Simulation summary

- BaZrO3 in #140, O interstitial, in the growth that favours it most: r²SCAN with HSE06 band edges (remark: further charges may be stable) defect formation energy at the valence band maximum (q = 0) 2.08 eV, defect formation energy at the valence band maximum (q = -1) 4.73 eV, defect formation energy at the valence band maximum (q = -2) 7.12 eV
- CdZnSe2 in #122, N atom occupying a Se lattice site, in the growth that favours it most: r²SCAN+rVV10 with HSE06 band edges defect formation energy at the valence band maximum (q = +1) 3.44 eV, defect formation energy at the valence band maximum (q = 0) 3.26 eV, defect formation energy at the valence band maximum (q = -1) 3.33 eV